Simulation summary

Calculations on GeNiPd2Pt2 (Pmmm) with SevenNet-l3i5 (machine-learned potential) yield a volume of 17 Å³/atom.

Calculations on a sheet of Ga2SeS (-1% biaxial strain in its plane) with HSE03 yield a calculated smallest direct gap of 3.247 eV.

Calculations on a sheet of WSSe with revPBE yield a hole mass (harmonic mean over directions) of 0.428 m_e.

With DFT (PBEsol), we obtain for SrBa2F6 (P-3m1) (remark: doubtful) a hole mass (harmonic mean over directions) of 5.663 m_e.